DFT results

| compound | space group | system | functional | volume [Å³/atom] |
|---|---|---|---|---|
| orthorhombic Co₂PtNiAlSi | I2₁2₁2₁, #24 | (100)-plane biaxial strain: -0.5% | PBEsol | 13.2 |
| trigonal Co₂AgAl | P3m1, #156 | - | PBEsol | 13.1 |